Compound  Space group  Functional  Result
U₂S₃I₂  C2/m, monoclinic  r2SCAN+rVV10 shifted to the HSE06 gap  refractive index at long wavelengths 3.05; electronic permittivity 9.30; refractive index at 589 nm 3.03; birefringence at long wavelengths 0.528; birefringence at 589 nm 0.618; onset of direct absorption at 1 per μm 1.47 eV
Y₂IrGa₃  P6₃/mmc, hexagonal  DFT (r2SCAN)  magnetisation 0.028 T; spin polarisation at Fermi level 6 %
LaPt2Ga5  Immm  DFT (r2SCAN)  width of hyperbolic range 0.00 eV; mean interband ε2 from 800 to 2500 nm 32
Cr(NH₃)₂HP₂O₇·3H₂O  P-1, triclinic  r2SCAN+U+rVV10  shear modulus 13.9 GPa; Young's modulus 35.2 GPa; Poisson ratio 0.27; density 2.15 g/cm³; hydrostatic bulk modulus 24.1 GPa; universal anisotropy index 1.2
C₂H₁₀F₁₀N₂Np₂  C2/c, monoclinic  hybrid DFT (HSE06)  calculated least direct gap 3.82 eV
Sc₆MgZn₅  Immm, orthorhombic  DFT (r2SCAN)  mean interband ε2 from 800 to 2500 nm 14
PdSe2Br6  P-1  r2SCAN+rVV10  mean electron effective mass 1.80 m_e
TlH₂Br₃  C2/c, monoclinic  r2SCAN shifted to the HSE06 gap+SOC  refractive index at 589 nm (perpendicular to the ab plane) 1.93; refractive index at 589 nm (along a) 2.17; refractive index at 589 nm (along b) 2.24